Calculated properties

Crystal  Space group  Case  Functional  ²⁷Al quadrupolar coupling constant [MHz]  Voronoi spin population of the atom [electrons]
wurtzite AlN  P63mc  Ge on Al's site next to a vacancy of Al, charge 0, spin 1, about C1 symmetry, nucleus: Al with 4 N at 1.87 to 1.92 Å, 4.59 Å from the atom with the most spin  r2SCAN on HSE06 geometries  5.90  -0.005